Computed values

formula  system  functional  remark  result
β-Ga2O3 (010), clean surface  ligand transfer O* + COCl2 → O-COCl* + Cl*, which hands Cl to a top Ga atom (originally bonded to 3 O), 1.37 nm² cell  r²SCAN+rVV10  the surface is metastable, as it has a lower form  transition-state Bader charge of the reacting Ga atom 1.86 e; transition-state Bader charge of the reacting O atom -1.18 e; transition-state Bader charge of the reacting C atom 1.41 e; transition-state Bader charge of the reacting Cl atom -0.20 e
GaN(10-10) surface terminated by one NH2 per top-layer Ga and one H per top-layer N  reaction N-H* + GaMe3 → N-GaMe2* + CH4 (first ligand exchange), 0.99 nm² cell  r²SCAN+rVV10  -  transition-state Bader charge of the reacting Ga atom 1.45 e; transition-state Bader charge of the reacting C atom -0.46 e
adsorbate-free GaAs(110)  etch step Cl2(g) → Cl (on 1 As) + Cl (on 1 Ga) (Cl2 breaking its Cl-Cl bond), 1.35 nm² cell  r²SCAN+rVV10  -  transition-state Bader charge of the reacting Ga atom 0.84 e; transition-state Bader charge of the reacting As atom -0.52 e